At the r2SCAN ΔSCF level, a Zn atom (with a share of the trapped electrons; neighbours O at 1.98, 2.04 and 2.18 Å; nearest metal Ga at 2.61 Å; 1.67 Å from the defect) at an O vacancy (charge 0; the missing O was bonded to 1 Ga and 3 Zn; nearest metals Ga at 1.6 Å, Zn at 1.7 Å, Zn at 1.8 Å, Zn at 2.7 Å and Zn at 3.0 Å) in amorphous mixed oxide of indium, gallium and zinc in the atomic proportions 1:3:6 (remark: not checked against measurements; a learned potential made the glass) shows a Zn 2p binding energy relative to the average for zinc in the defect-free film of 0.27 eV. At the r2SCAN level, Al$_{Hf}$-Al$_{Hf}$ in monoclinic HfO$_{2}$ (global-minimum configuration found for each charge state) (remark: its two charges lie on unlike sites or axes; not checked against measurements) shows a (2-/0) transition level above the valence band of 0.94 eV, a pressure coefficient of the (0/-2) transition level relative to the valence band maximum of 14 meV/GPa and a d[E$_{C}$ − ε(0/-2)]/dP of -8 meV/GPa. At the HSE06-D3(BJ)//r2SCAN+rVV10 level, the etch step (*C)SiF3 + HF(g) → *CH + SiF4(g) (HF breaking the last Si-C back bond; once the site has reacted with 2 HF) on 4H-SiC(0001), with one H on each top Si atom (0.98 nm² cell) (remark: not checked against measurements; may include the relief of strain in an etched pit; on the hexagonally stacked one of this polytype's two terraces; other bonds change too) shows an energy of the separated products relative to the separated reactants of -2.88 eV, a reaction energy ΔE$_{r}$ (free reactants to adsorbed products, desorption excluded) of -3.25 eV and a desorption energy of the gas-phase product of 0.36 eV. At the r2SCAN level, wurtzite GaN alloyed with Mg and Zr at 8.33% and 8.33% of the cation sites, respectively ((0001) layer under equibiaxial strain of 0%, one Ga$_{40}$Mg$_{4}$Zr$_{4}$N$_{48}$ special quasi-random cell, domain-wall-free polarity inversion through the h-BN-like layered structure) (remark: the same calculation in r2SCAN+rVV10 missed its lab check; real films switch at far lower fields) shows an intrinsic coercive field from max. dE/dP along the path, forward switching of 35.0 MV/cm and an ideal coercive field from the steepest point of the switching energy profile, backward of 34.6 MV/cm. At the LAK with a full core hole on r2SCAN geometries level, an O atom (of a hydroxyl; neighbours Ga at 1.93 Å (which has 4 O), Zn at 2.13 Å (4 O), Zn at 2.19 Å (4 O); H at 0.993 Å; 0.99 Å from the defect) at interstitial H (charge +1; as a hydroxyl; nearest metals Zn at 2.4 Å, Ga at 2.5 Å, Zn at 2.6 Å, Ga at 2.6 Å and Zn at 2.8 Å) in amorphous Ga-Zn mixed oxide with a molar Ga-to-Zn ratio of 1:5 (smeared by 1 eV, energy axis anchored to the peak position measured for ZnO) (remark: such values missed their lab check; a learned potential made the glass) shows a photon energy at which the O K-edge absorption cross section first reaches 0.25 Mb of 534.24 eV, a centre of gravity of the oxygen K-edge X-ray absorption spectrum over 528–548 eV of 539.31 eV, an O K-edge NEXAFS peak position (1st of 2) of 538.8 eV and an E$_{peak}$ (O K-edge XAS, 2nd of 2 peaks) of 546.7 eV. At the RPBE on r2SCAN+rVV10 geometries level, a wurtzite Ga$_{0.67}$Sc$_{0.33}$N(0001) film sandwiched between C-terminated TiC(111) electrodes under short-circuit conditions (8 cation monolayers, zigzag-chain minority-cation order, rs-TiC epitaxially strained to the film, single-domain state) (remark: the same calculation in HSE06 missed its lab check; the electrode is strained by up to 6.3%; an electrode reconstructed; an interface reacted) shows an electron Schottky barrier height with polarization pointing away from the interface of 1.32 eV, an n-type SBH (polarization into the interface) of 1.46 eV, a hole Schottky barrier height with polarization pointing away from the interface of 1.87 eV and a φ$_{Bp}$ at the interface where P points from the film into the electrode of 1.73 eV. According to HSE06 + one-dimensional multiphonon theory, Mo$_{Ti}$ in tetragonal SrTiO$_{3}$ (spin magnetic moments of 0 and 1 μB in charge states +2 and +1, respectively) (remark: the carrier changes its orbital on the way; depends on the cell's size; may include a distortion of the host itself; from an extrapolated curve; such values missed their lab check badly, and real capture can be far faster) has a direct multiphonon electron capture cross-section at 300 K, charge state +2 of 1.8e-14 cm², a direct multiphonon electron capture cross-section at 150 K, charge state +2 of 3.3e-14 cm², a direct multiphonon electron capture cross-section at 450 K, charge state +2 of 1.3e-14 cm², a direct multiphonon electron capture coefficient at 300 K for the defect in charge state +2 of 2.1e-07 cm³/s and a thermal activation energy of σ$_{n}$ near 300 K, electron capture at q = +2 of -0.02 eV. According to HSE06-D3(BJ)//r2SCAN+rVV10, the reaction Al(CF3COO)* + 2 F* → Al vacancy + AlF2(CF3COO)(g) at a top Al atom (originally bonded to 6 F) on α-AlF$_{3}$(01-12) at its sixfold-coordinated site (cell area 1.92 nm²) (remark: not checked against measurements) has an energy required for desorption of the etch product of 6.07 eV. According to a mean-field microkinetic model on rev-vdW-DF2 (worse than guessing on published processes), the thermal ALD cycle CoH(PF$_{3}$)$_{4}$ / purge / CH$_{3}$CH$_{2}$OH / purge for Co on Co(0001) (doses: 10 Pa for 2 s then 100 Pa for 10 s, with 5 s purges) (remark: this model missed its lab check; may miss an oxide, with no Hubbard U; saturation is unsure, as dense layers rebuild the surface; unlimited, CVD-like growth from an endless supply of gas, with solid C favoured; not yet steady) has a net areal density of Co atoms added per cycle at 200 °C of 0.18 atoms/nm². According to rev-vdW-DF2, the reaction ScBr3* → ScBr2* + Br* on Sc/Si-terminated ScSi(010) (axes c < a < b) (remark: this method puts whole depositions too far uphill) has a reaction energy with each species adsorbed separately of 0.56 eV. At the PBEsol level, the band of the rock of CH3 bonded to Si (mixed with the antisymmetric Si-C stretch of CH3 bonded to Si; the 2nd highest in wavenumber of 3 such; 2 modes per cell) at the reacting site after the step O-H* + SiMe3(NMe2) → O-SiMe3* + HNMe2 on α-quartz SiO2(10-10) with 7.6 vicinal silanols per nm² (1.3 nm² cell) (remark: not checked against measurements; the product may have lower forms) shows an infrared intensity I$_{⊥}$ (per cell, field perpendicular to the surface plane) of 0.6 km/mol. According to rev-vdW-DF2, the transition state for O diffusion into Ru(0001) (the least strongly bound of 10.5 O/nm² adsorbed atoms (6 per cell), the others staying on the surface, on the path between its preferred site in the top 2.15 Å and its preferred site 2.15 to 4.3 Å below the surface) has a ν$_{⊥}$(O) (lower of two modes perpendicular to the path, fixed host) of 606 cm⁻¹ and a wavenumber ν̃ of the higher of two localised O modes across the path in a static lattice of 684 cm⁻¹. According to r2SCAN+rVV10, a vacancy of Sn beside an adatom of H in free-standing monolayer 1T-SnS2 (remark: not checked against measurements) has a binding energy (neutral defects, > 0 is attractive) of 1.46 eV. According to r2SCAN, V$_{O}$-La$_{Zr}$ in monoclinic ZrO$_{2}$ (P2$_{1}$/c) (global-minimum configuration found for each charge state) (remark: not checked against measurements) has a relaxation volume of the defect with charge -1, electron chemical potential at the VBM of 9.7 Å3, a relaxation volume for q = -1, E$_{F}$ at the CBM of 9.6 Å3, a change in formation energy per unit tensile biaxial strain in the (001) plane for charge state -1 with the Fermi level at the valence band maximum of -179 meV/% and a linear coefficient of E$_{f}$(ε) for uniaxial stress in the [100] direction, ε > 0 in tension, charge state -1, ε$_{F}$ at the VBM of -74 meV/%. At the LAK on r2SCAN geometries level, an O atom (neighbours Zn at 1.94 Å (which has 4 O), Zn at 2.03 Å (5 O), In at 2.11 Å (5 O), Zn at 2.11 Å (3 O); 2.76 Å from the defect) at interstitial H (charge -1; as H on metal; nearest metals Zn at 1.6 Å, Zn at 1.9 Å, In at 2.2 Å, Zn at 3.0 Å and In at 3.4 Å) in amorphous In-Zn oxide (In:Zn = 1:2) (remark: such values missed their lab check; a learned potential made the glass; usually not the lowest form at this charge; the sign means little, as η is near 1) shows a ¹⁷O QCC (C_Q) of -2.67 MHz and a quadrupolar asymmetry of 0.91. At the PBEsol level, perovskite SrZrO3 with 4 Hf for Zr in 8 formula units (one quasi-random cell, stress-free, space group P-1, pseudocubic axes a ≤ b ≤ c) (remark: the same calculation in PBEsol on the r2SCAN+rVV10 structure missed its lab check) shows an electronic contribution to the permittivity along a of 4.53, a high-frequency dielectric constant along b of 4.57 and a clamped-ion dielectric constant in the c direction of 4.57.